Simulation summary

r²SCAN+rVV10 with HSE06 band edges run on 1L-SnSe2 in contact with hafnium ditelluride (remark: this method failed a lab check: a barrier's change between two contacts, against spectra) finished: n-type Schottky barrier = 0.212 eV, p-type Schottky barrier = 1.22 eV